Calculated properties

With r2SCAN meta-GGA, we obtain for neutral antisite Zn on the Cd sublattice (Zn_Cd) (site 1 of 2) in ordered Mg₀.₂₅Cd₀.₅Zn₀.₂₅O in Pm (32-atom supercell) a calculated largest gap near EF of 1.008 eV and a calculated highest occupied to lowest unoccupied eigenvalue gap of 1.008 eV.

Calculations on Al₅InAs₆ in P31m with PET-OMat-S (machine-learned potential) yield an enthalpy of mixing ΔH_mix from the P3m1 end members InAs and AlAs of 4.086 meV per atom.